{"formula": "Sc4SN3", "sg": "Pm-3m", "xc": "PBE", "volume per atom [Å^3/atom]": 13.0}